{"compound": "wurtzite gallium nitride", "space_group": "P6₃mc", "system": "F in an interstitial position complexed with a Mn substitutional on Ga (Fᵢ–Mn_Ga), charge 0, spin 3/2, about Cs symmetry, nucleus: Ga with 4 N at 1.94 to 1.98 Å, 3.22 Å from the atom with the most spin", "method": "HSE06 hybrid DFT", "remark": "the isotropic part lacks core polarization", "principal value of A(⁶⁹Ga) closest to zero [MHz]": 21.8, "intermediate-magnitude principal value of the ⁶⁹Ga hyperfine tensor [MHz]": 22.1, "gallium-69 hyperfine parameter along the principal axis of strongest coupling [MHz]": 27.5}